{"compound": "tetragonal La5AgZn4", "space_group": "P4/mmm", "system": "(110) slab, d_slab = 7.9 Å", "method": "GGA-PBEsol", "remark": "doubtful: the cells may differ in a second way, such as a distortion that only some of them made, so their differences needn't come from the stated change", "specific surface energy [J/m²]": 0.91}
{"compound": "tetragonal Zr4CoGa", "space_group": "P4/mcc", "system": "(101) slab, d_slab = 8.3 Å", "method": "r2SCAN+SOC", "remark": "doubtful: it includes the strain energy of another functional's geometry", "specific surface energy [J/m²]": 1.78}
{"compound": "monoclinic Y2Cr2C3", "space_group": "C2/m", "system": "(010) slab, d_slab = 5.0 Å", "method": "GGA-PBEsol", "specific surface energy [J/m²]": 2.38}
{"compound": "trigonal La2Au6Al", "space_group": "P-3m1", "system": "(11-20) slab, d_slab = 9.4 Å", "method": "SevenNet-l3i5 (machine-learned potential)", "specific surface energy [J/m²]": 0.71}
{"compound": "hexagonal Co3Zn", "space_group": "P-6m2", "system": "(11-20) slab, d_slab = 3.8 Å", "method": "HSE06", "remark": "doubtful: it includes the strain energy of another functional's geometry", "specific surface energy [J/m²]": 1.49}
{"compound": "hexagonal Sc3Ru2PdIn3", "space_group": "P-62m", "system": "(10-10) slab, d_slab = 6.6 Å", "method": "GGA-PBEsol", "specific surface energy [J/m²]": 1.56}
{"compound": "tetragonal MgSc2Au2", "space_group": "P4/mbm", "system": "(100) slab, d_slab = 11.5 Å", "method": "r2SCAN+D3(BJ)", "specific surface energy [J/m²]": 1.80}
{"compound": "tetragonal Nb8Ni", "space_group": "I4/mmm", "system": "(100) slab, d_slab = 19.1 Å", "method": "BEEF-vdW", "remark": "doubtful: it includes the strain energy of another functional's geometry", "specific surface energy [J/m²]": 2.65}